Calculated properties

boron replacing a dangling-bond carbon atom back-bonded to three silicon atoms close to the interface of SiO2 with the polar surfaces of 4H-SiC, C-face (000-1) 4H-SiC under study at interface 2 with SiO2, defect depth 0.9 Å in the 4H-SiC; DFT (r2SCAN) (remark: one site in one model; the same calculation in HSE06 missed its lab check); transition level above valence band of 4H-SiC (+1/0) 0.00 eV; transition level above valence band of 4H-SiC (0/-1) 1.80 eV